[r2SCAN+rVV10] dried amorphous SiO2 surface exposing strained Si sites (free OH density 1.4 nm⁻²), reaction O-H* + HfCl4 → O-HfCl3* + HCl at a full inhibitor layer of butanethiol (bound by BuSH → C4H9S* + H*; 0.7 per nm²), in-plane cell area 1.45 nm² (remark: one patch of a glass that a learned potential made; the slab has a lower form): r‡(H–Cl) for the reacting atoms = 1.42 Å, r‡(Hf–O) for the reacting atoms = 2.02 Å, r‡(O–H) for the reacting atoms = 1.40 Å, r‡(Hf–Cl) for the reacting atoms = 2.77 Å